Simulation summary

With PBEsol+DMFT, we obtain for Co1 Ge2 Hf1 in P4/nmm a largest paramagnetic-state d-shell local moment at long times of 0.205 μB, a largest instantaneous d-shell moment m_inst of 1.408 μB and a quasiparticle mass enhancement factor m*/m_b of 1.246. Calculations on Cd1 Se3 Te1 Zn3 in R3m with HISS yield a computed energy gap of 2.2 eV. Calculations on Ir2 Nb1 in I4/mmm with DFT (LDA) yield a computed energy gap of 0.0 eV. With DFT-HSE06, we obtain for Ga1 In1 S1 Te2 in Cc (remark: doubtful: it includes the strain energy of another functional's geometry) an energy relative to the composition-weighted average of Ga2STe2 and In2STe2 in their Cc forms of 0.617 meV/atom. Calculations on Zr3GaC in Pm-3m with r²SCAN+rVV10 yield a formation energy of -0.7 eV per atom. With N12, we obtain for SrMg2H6 in P4/mmm (at 8 GPa) a computed smallest direct gap of 2.645 eV. With DFT-HSE06, we obtain for Bi2 Fr2 Ga2 O1 in C2/m a computed smallest direct gap of 0.619 eV. Calculations on Al2 S3 Se1 Zn1 in Cm with DFT-PBEsol yield a formation energy of -1.0 eV per atom. With DFT-PBEsol, we obtain for ZrO2 in C2/m a computed energy gap of 4.1 eV. In the lab, ZrO2 (phase not stated) shows a band gap of 5.8 eV (gate oxide). Calculations on F8 Mg1 Nb1 O2 V1 in Cm with r²SCAN+D3(BJ) (remark: without LO-TO splitting) yield a top zone-centre optical mode of 1123 cm⁻¹. With PET-OMAD-S (machine-learned potential), we obtain for NbMoCN in R3m an atomic volume of 11 A^3/atom. With DFT-PBEsol, we obtain for Cu2InSb2 in P-3m1 a room-temperature resistivity of 15 μΩ·cm. Calculations on B2 N1 P1 in P-4m2 with LDA (VWN) yield a m_e* of 0.28 m₀. With MACE-MPA-0 (machine-learned potential), we obtain for C1 Hf2 In1 in R-3m an atomic volume of 18 A^3/atom. With DFT-PBEsol, we obtain for Ba1 Br6 Na2 Sn1 in R3 a frequency of the lowest Γ-point optical mode (negative values denote imaginary frequencies) of 39.70 cm⁻¹, an orientationally averaged electronic relative permittivity ε_r,∞ of 3.640, a n_∞ (orientational average) of 1.908 and an optical birefringence (extraordinary minus ordinary) of -0.014. Calculations on K2Ba2BiSb in P-4m2 (-0.75% biaxial strain in the (100) plane) with DFT-PBEsol yield a frequency of the lowest Γ-point optical mode (negative values denote imaginary frequencies) of 28.71 cm⁻¹.